DFT results

compound & space group & system & theory & remark & result \\
\hline
TiTaMn & I4mm, no. 107 & - & r2SCAN+rVV10 & - & density of states within about 0.2 eV of the Fermi level 0.868 states/eV per atom; mean Fermi velocity 3.373 10⁵ m/s \\
HfZr2Rh3 & - & (001) film, about 15 Å thick (on the ordered crystal's own axes) & optB86b-vdW & - & density of states within about 0.2 eV of the Fermi level 0.563 states/eV per atom \\
WInO₄ & Cmmm, no. 65 & (010)-oriented surface, 7.0 Å thin film & HSE06 & - & density of states within about 0.2 eV of the Fermi level 0.356 states/eV per atom \\
NbRh & - & slab cut parallel to the (101) plane, around 11 angstroms thick, outermost niobium swapped out for zirconium & N12 & - & density of states within about 0.2 eV of the Fermi level 0.873 states/eV per atom \\
HfAg₃ & P4/nmm, no. 129 & (100)-oriented surface, 8.0 Å thin film & PBEsol & - & density of states within about 0.2 eV of the Fermi level 0.505 states/eV per atom \\
MgGa & P6̄m2, no. 187 & - & rev-vdW-DF2 & - & density of states within about 0.2 eV of the Fermi level 0.360 states/eV per atom; mean Fermi velocity 12.49 10⁵ m/s \\
RuIr₃ & R3̄m, no. 166 & (112̄0)-oriented surface, 4.0 Å thin film & PBEsol & - & density of states within about 0.2 eV of the Fermi level 1.143 states/eV per atom \\
RhIn₄ & P4/mmm, no. 123 & (001)-oriented surface, 17.9 Å thin film & r2SCAN & - & density of states within about 0.2 eV of the Fermi level 0.458 states/eV per atom \\
Ba₂FeBiO₆ & Fm3̄m, no. 225 & - & r2SCAN+rVV10 & not the ground state & density of states within about 0.2 eV of the Fermi level 0.086 states/eV per atom; spin polarisation near the Fermi level 56.34 %; largest spin moment on one atom 2.835 μB \\
ordered Mg₀.₈Zn₀.₂In & P1̄, no. 2 & (100)-oriented surface, 10.1 Å thin film & PBEsol+D3(BJ) & - & density of states within about 0.2 eV of the Fermi level 0.405 states/eV per atom \\
Ti₂NbPd & P4/mmm, no. 123 & (110)-oriented surface, 4.5 Å thin film & SOGGA & - & density of states within about 0.2 eV of the Fermi level 1.770 states/eV per atom \\
Y₂Ni₆B & Fm3̄m, no. 225 & (111)-oriented surface, 13.4 Å thin film & HSE06 & doubtful: the average over energy may be far from the value at the Fermi level itself, and can even change the other way & density of states within about 0.2 eV of the Fermi level 0.403 states/eV per atom \\
Ca₂Ag₃In₂ & C2/m, no. 12 & - & r2SCAN & - & density of states within about 0.2 eV of the Fermi level 0.490 states/eV per atom \\
MgZrZn₂ & P4/mmm, no. 123 & - & r2SCAN & - & density of states within about 0.2 eV of the Fermi level 0.480 states/eV per atom; mean Fermi velocity 5.474 10⁵ m/s \\
LiCaSn & P-6m2 & (11-20) surface, 7.3 Å film & PBEsol & - & density of states within about 0.2 eV of the Fermi level 0.370 states/eV per atom \\
Ta₂Nb₅ & I4/mmm, no. 139 & (110)-oriented surface, 6.9 Å thin film & PBEsol & - & density of states within about 0.2 eV of the Fermi level 1.290 states/eV per atom \\